| Formula | Symmetry | Case | Method | Remark | Result |
|---|---|---|---|---|---|
| Ba2TiSnS6 | P4mm, No. 99 | - | LDA+SOC | - | density of electronic states g(E) within roughly 0.2 eV on either side of the Fermi level 0.268 states/eV per atom |
| CSi4 | Imm2, No. 44 | biaxial ε_∥ = +3%, (001) plane | DFT-PBEsol | doubtful: the k-mesh, or the interpolation on it, may be too coarse | density of electronic states g(E) within roughly 0.2 eV on either side of the Fermi level 0.048 states/eV per atom |
| PbSnZnTe3 | I4mm, No. 107 | - | DFT-r2SCAN | - | density of electronic states g(E) within roughly 0.2 eV on either side of the Fermi level 0.170 states/eV per atom |
| Mg4LaAl3 | P4/mmm, No. 123 | using the Mg4LaGa3 cell parameters | DFT-HSE06 | - | density of electronic states g(E) within roughly 0.2 eV on either side of the Fermi level 0.327 states/eV per atom; Hill shear modulus 33.50 GPa; Hill-averaged Young's modulus 84.97 GPa; single-crystal elastic constant C11 100.2 GPa; single-crystal elastic constant C12 40.95 GPa; single-crystal elastic constant C13 40.71 GPa |
| Pd4InGa5 | Cm, No. 8 | shear strain of +2.25% between the [010] and [100] directions | AM05 | - | density of electronic states g(E) within roughly 0.2 eV on either side of the Fermi level 0.294 states/eV per atom |
| Ni3Cu4 | R3m, No. 160 | - | DFT-PBEsol | - | density of electronic states g(E) within roughly 0.2 eV on either side of the Fermi level 0.900 states/eV per atom; spin polarization around the Fermi energy -41.93 %; largest local magnetic moment (spin contribution) 0.456 Bohr magnetons |
| BaSrMg2In6 | C222, No. 21 | - | DFT-r2SCAN | - | density of electronic states g(E) within roughly 0.2 eV on either side of the Fermi level 0.276 states/eV per atom |
| Ti3N2 | R-3c, No. 167 | using the Zr3N2 cell parameters | DFT-r2SCAN | - | density of electronic states g(E) within roughly 0.2 eV on either side of the Fermi level 0.581 states/eV per atom |
| Pd3In | Pm-3m | +3.6% biaxial strain in the (110) plane, other dimensions held | SCAN+rVV10 | - | density of electronic states g(E) within roughly 0.2 eV on either side of the Fermi level 0.804 states/eV per atom; ⟨v_F⟩ 3.558 10⁵ m/s; strain energy per atom 41.31 meV/atom; average in-plane stress (tensile positive) 10.94 GPa |
| La2Pt2Pd4B | I4/mmm, No. 139 | biaxial ε_∥ = +1%, (001) plane | DFT-PBEsol | - | density of electronic states g(E) within roughly 0.2 eV on either side of the Fermi level 0.479 states/eV per atom; strain energy per atom 2.224 meV/atom; average in-plane stress (tensile positive) 1.606 GPa |
| CoAu5 | P4/mmm | -0.75% biaxial strain in the (001) plane | DFT-PBEsol | - | density of electronic states g(E) within roughly 0.2 eV on either side of the Fermi level 0.716 states/eV per atom; spin polarization around the Fermi energy -64.56 %; largest local magnetic moment (spin contribution) 1.791 Bohr magnetons; magnetocrystalline anisotropy energy (positive for an easy axis) 0.056 meV/atom; magnetocrystalline anisotropy energy density (positive for an easy axis) 0.562 MJ/m³; local orbital moment on the most magnetic species 0.060 Bohr magnetons |
| rock-salt NbN | - | using the HfN cell parameters | LAK | doubtful | density of electronic states g(E) within roughly 0.2 eV on either side of the Fermi level 0.501 states/eV per atom |
| TiCo4Al3 | I4/mmm, No. 139 | at 12 GPa | PBEsol+SOC | - | density of electronic states g(E) within roughly 0.2 eV on either side of the Fermi level 0.721 states/eV per atom; largest local magnetic moment (spin contribution) 0.123 Bohr magnetons; maximum on-site orbital magnetic moment (absolute value) 0.002 Bohr magnetons |
| TiC | P63/mmc | at 2 GPa | SCAN | - | density of electronic states g(E) within roughly 0.2 eV on either side of the Fermi level 0.238 states/eV per atom; ⟨v_F⟩ 4.477 10⁵ m/s |
| TbPtC2 | Amm2, No. 38 | uniaxial strain ε = +1% along [100] | mBEEF | doubtful: the run may have ended in a false, metastable or unconverged electronic or spin state | density of electronic states g(E) within roughly 0.2 eV on either side of the Fermi level 0.763 states/eV per atom; ⟨v_F⟩ 1.449 10⁵ m/s; spin polarization around the Fermi energy -74.74 %; largest local magnetic moment (spin contribution) 5.639 Bohr magnetons |
| Ti8Cr | I4/mmm | - | BEEF-vdW | - | density of electronic states g(E) within roughly 0.2 eV on either side of the Fermi level 1.931 states/eV per atom |
| Zr8Pt | I4/mmm, No. 139 | - | SCAN+rVV10 | - | density of electronic states g(E) within roughly 0.2 eV on either side of the Fermi level 1.456 states/eV per atom |
| BaRu2SiP | I4mm, No. 107 | uniaxial strain ε = -1% along [001] | DFT-HSE06 | - | density of electronic states g(E) within roughly 0.2 eV on either side of the Fermi level 0.313 states/eV per atom; strain energy per atom 0.462 meV/atom; applied uniaxial stress (σ > 0 for tension) -0.714 GPa |
| Ti2Co3Al3 | P4mm, No. 99 | - | DFT-r2SCAN | - | density of electronic states g(E) within roughly 0.2 eV on either side of the Fermi level 0.560 states/eV per atom |
| Ca5Cd4Al | P4/mmm, No. 123 | - | DFT (LDA) | doubtful | density of electronic states g(E) within roughly 0.2 eV on either side of the Fermi level 0.630 states/eV per atom |
| NiPd4In | Cmmm, No. 65 | - | DFT-PBEsol | - | density of electronic states g(E) within roughly 0.2 eV on either side of the Fermi level 0.942 states/eV per atom; spin polarization around the Fermi energy -37.95 %; Hill shear modulus 57.57 GPa; Hill-averaged Young's modulus 156.3 GPa; largest local magnetic moment (spin contribution) 0.436 Bohr magnetons; Poisson's ratio (Voigt–Reuss–Hill average) 0.358 |
| NiCuIn2 | P-6m2, No. 187 | - | BEEF-vdW | - | density of electronic states g(E) within roughly 0.2 eV on either side of the Fermi level 0.538 states/eV per atom |
| Y4SnSbS2 | P2/m, No. 10 | biaxial ε_∥ = -0.8%, (010) plane | DFT-HSE06 | - | density of electronic states g(E) within roughly 0.2 eV on either side of the Fermi level 0.261 states/eV per atom; strain energy per atom 1.358 meV/atom; average in-plane stress (tensile positive) -1.103 GPa |
| NiMo2Si2 | C2/m, No. 12 | - | OFR2 | - | density of electronic states g(E) within roughly 0.2 eV on either side of the Fermi level 0.474 states/eV per atom |
| Cu2ZnSi2 | C2/m, No. 12 | - | WC | - | density of electronic states g(E) within roughly 0.2 eV on either side of the Fermi level 0.294 states/eV per atom |
| Cs4TlBi3 | Pmm2 | - | DFT-PBEsol | - | density of electronic states g(E) within roughly 0.2 eV on either side of the Fermi level 0.337 states/eV per atom |
| Ta2W3Ni | C2, No. 5 | at 8 GPa | HSE12s | - | density of electronic states g(E) within roughly 0.2 eV on either side of the Fermi level 0.755 states/eV per atom |
| Fe3Co2 | P-3m1 | - | DFT-PBEsol | - | density of electronic states g(E) within roughly 0.2 eV on either side of the Fermi level 0.674 states/eV per atom; spin polarization around the Fermi energy -53.34 %; largest local magnetic moment (spin contribution) 2.724 Bohr magnetons |
| AlGaTe2 | P4/nmm, No. 129 | biaxial ε_∥ = -1.5%, (001) plane | DFT-r2SCAN | doubtful: the k-mesh, or the interpolation on it, may be too coarse | density of electronic states g(E) within roughly 0.2 eV on either side of the Fermi level 0.424 states/eV per atom |
| MoRu5 | Cmmm, No. 65 | - | optB86b-vdW | - | density of electronic states g(E) within roughly 0.2 eV on either side of the Fermi level 1.111 states/eV per atom |
| V2PdNi3 | P4/mmm, No. 123 | - | DFT-PBEsol | - | density of electronic states g(E) within roughly 0.2 eV on either side of the Fermi level 1.110 states/eV per atom; Hill shear modulus 78.89 GPa; Hill-averaged Young's modulus 211.8 GPa; single-crystal elastic constant C11 372.6 GPa; single-crystal elastic constant C12 119.8 GPa; single-crystal elastic constant C13 177.3 GPa |
| Ba2FePbO6 | Fm-3m, No. 225 | - | LDA+SOC | not the ground state | density of electronic states g(E) within roughly 0.2 eV on either side of the Fermi level 0.246 states/eV per atom; largest local magnetic moment (spin contribution) 2.533 Bohr magnetons; maximum on-site orbital magnetic moment (absolute value) 0.020 Bohr magnetons |